First-principles data

1. Ta2AlC (P63/mmc), interstitial Nb: DFT-r2SCAN (remark: not checked against measurements; it pushes an atom of Al off its site) Nb defect formation energy (reference: elemental bulk Nb) 2.71 eV
2. an extra Y atom in amorphous AlN, charge +1, Fermi level at mid-gap, mean over cells' lowest sites: PBEsol on r2SCAN geometries (remark: not checked against measurements; a learned potential made the glass) solution energy with respect to elemental bulk Y -0.88 eV, E_sol (ref. free Y atom) -5.49 eV